{"formula": "Ir(111)-(2×2) with 0.25 ML of O in fcc sites", "case": "surface Ir atom (bonded to 9 Ir, and to C of the adsorbate; 1.1 Å below the adsorbate-free surface's top heavy atom) beside intact adsorbed hexafluorobutadiene, surface coverage 0.98 nm⁻²", "xc": "PBEsol ΔSCF on r2SCAN+rVV10 geometries", "remark": "its lab check passed, but had no case like this; at best metastable, as a reacted form is lower; a bond of the surface opens", "core-level Ir 4f7/2 binding energy (from the Fermi level, calibrated to one measured line) [eV]": 60.44, "core-level Ir 4f7/2 binding-energy shift (relative to the substrate's own line) [eV]": -0.37}